DFT results

## AlGaSe3 [R-3]
PBEsol results
remark: without LO-TO splitting
top optical phonon: 312 cm-1

## Mg2HfSnO6 [P4/mmm]
SevenNet-0 (machine-learned potential) results
remark: without LO-TO splitting
top optical phonon: 840 cm-1

## YTe2I2, atomically thin sheet
PBEsol results
remark: without LO-TO splitting
top optical phonon: 229 cm-1

## LiGaS2 [Pmmm], on the lattice of LiAlS2
PBEsol results
remark: without LO-TO splitting
top optical phonon: 361 cm-1